Calculated properties

r2SCAN+rVV10 predicts that P4/mmm TaRu(101) on P42/mnm MgSb2O6(100) has a closest atomic contact across the interface of 2.06 Å and an interface dipole potential step ΔV of -1.36 eV. r2SCAN with HSE06 band edges gives silicon(001) covered by rhenium an n-type Schottky barrier height of 0.462 eV and a p-type Schottky barrier height of 0.657 eV. Experiment gives Re on Si a Schottky barrier for electrons of 0.77 eV ((100) face, n-type Si, polycrystalline metal, I-V). r2SCAN+rVV10 with HSE06 band edges gives cubic copper(I) iodide (100) with a tetragonal digallium pentatelluride (121) overlayer a valence band offset of Ga2Te5 with respect to CuI of -0.769 eV and a conduction band offset of Ga2Te5 with respect to CuI of -1.83 eV. r2SCAN+rVV10 predicts that zinc-blende beryllium telluride (110) grown on tetragonal Ba2ZrO4(001) has an ideal work of separation (W_sep) of 0.713 J/m2, a closest atomic contact across the interface of 1.46 Å and an interface dipole potential step ΔV of 2.67 eV. r2SCAN+rVV10 gives CsCl-type TbZn(110) grown on rhombohedral Pd20Te7(11-20) an ideal work of separation (W_sep) of 3.16 J/m2, a closest atomic contact across the interface of 2.44 Å and a ΔΦ (TbZn relative to Pd20Te7) of -1.14 eV. HSE06 with spin–orbit coupling gives the zinc telluride/Mg0.25Cd0.75Se heterojunction on Hg0.625Cd0.375Se(001) a conduction band offset of Mg0.25Cd0.75Se with respect to ZnTe of -1.06 eV, a valence band offset of ZnTe with respect to Mg0.25Cd0.75Se of 0.944 eV, a computed energy gap of ZnTe of 1.92 eV and a computed energy gap of Mg0.25Cd0.75Se of 1.80 eV. r2SCAN+rVV10 with HSE06 band edges gives MoSe2 on In2Se3-up (remark: this method failed a lab check: barrier for holes) a valence band offset of In2Se3-up with respect to MoSe2 of -1.12 eV. r²SCAN predicts that monoclinic Zr2CuGa3 (Cm, monoclinic) has an energy released on reaction with solid magnesium of 0.23 eV per Mg atom and a weight gain in the first step of magnesium uptake of 3.6 %. r²SCAN predicts that the hexagonal Sc2Fe3Si(0001) surface (P63/mmc, hexagonal) has a surface energy σ of 2.17 J/m2. r2SCAN+rVV10 with HSE06 band edges gives cubic silver chloride (100) with a trigonal calcium metaantimonate (10-11) overlayer a valence band offset of CaSb2O6 with respect to AgCl of -2.39 eV and a conduction band offset of CaSb2O6 with respect to AgCl of 0.0593 eV. r2SCAN+rVV10 with HSE06 band edges predicts that cubic calcium selenide (100) with a tetragonal praseodymium oxychloride (001) overlayer, coincidence cell 2 (remark: 4f levels left out) has a valence band offset of PrOCl with respect to CaSe of -3.02 eV and a conduction band offset of PrOCl with respect to CaSe of 0.0240 eV. r2SCAN+rVV10 with HSE06 band edges predicts that a fcc gold(111)/orthorhombic indium monosulfide (010) stack (remark: this method failed a lab check: a barrier's change between two metals on one substrate) has an n-type Schottky barrier height of 0.954 eV and a p-type Schottky barrier height of 0.933 eV. r2SCAN+rVV10 with HSE06 band edges gives half-Heusler lithium zinc nitride (110) with a cubic indium phosphide (110) overlayer a valence band offset of InP with respect to LiZnN of 0.231 eV and a conduction band offset of InP with respect to LiZnN of -0.286 eV. r2SCAN+rVV10 predicts that hexagonal niobium nitride (10-10) grown on tetragonal cadmium germanium arsenide (100) (remark: this method failed a lab check: work of separation) has an ideal work of separation (W_sep) of 0.849 J/m2. r2SCAN+rVV10 gives tetragonal V3B2(100) grown on tetragonal magnesium silicon arsenide (101) a closest atomic contact across the interface of 1.99 Å and an interface dipole potential step ΔV of -0.651 eV. r2SCAN+rVV10 predicts that trigonal silver subfluoride (01-11) grown on cubic beryllium selenide (110) has a closest atomic contact across the interface of 1.48 Å and an interface dipole potential step ΔV of -0.146 eV.